Simulation summary

Formula	Space group	Theory	Colour CIELAB (L*)	Colour CIELAB (a*)	Colour CIELAB (b*)	Colour CIELAB (C*)
Y$_3$Mg$_3$Co	No. 227	DFT (r2SCAN)	82	0.00	4	4